We ran TASK on r2SCAN geometries on the (110) antiphase boundary in BAs [No. 216] (sheared in-plane away from the ideal structure, repeat length 30 Å) (remark: not checked against measurements) and found that its theoretical band gap narrowing is 0.357 eV, its valence band edge relative to the perfect crystal's is 0.025 eV and its conduction band edge relative to the perfect crystal's is -0.332 eV.

We ran HISS on C on Si's site near the interface of nitrided SiO2 on 4H-SiC(11-20) (0.9 Å into the 4H-SiC from interface 2, at a site bonded to 1 C + 2 N + 1 O) (remark: one site in one model; the same calculation in HSE06 missed its lab check) and found that its effective correlation energy U (charge 0) is 3.58 eV and its effective correlation energy U (charge -1) is 0.46 eV.

We ran optB88-vdW//rev-vdW-DF2 on the reaction Al(C2H5)2(hfac)* → Al(C2H5)(hfac)* + C2H5* on Al-terminated θ-CuAl2(001) (hfac: hexafluoroacetylacetonate) (remark: this method puts whole depositions too far uphill) and found that its reaction energy (each species adsorbed separately) is -0.30 eV.

When cleavage of oxygen from surface-bound HCHO, with CH2 and O both staying adsorbed, on Mo5Si3(110) terminated by silicon is calculated with harmonic transition-state theory on rev-vdW-DF2 (remark: this method missed its lab check on barriers), the log10 of the forward rate constant in s⁻¹ (200 °C) is 3.0, the log10 of the forward rate constant in s⁻¹ (300 °C) is 4.8, the log10 of the forward rate constant in s⁻¹ (400 °C) is 6.2, the log10 of the backward rate constant in s⁻¹ (300 °C, per site at unit coverages) is -4.7 and the log10 of the reaction probability per collision from the gas (300 °C) is 0.0.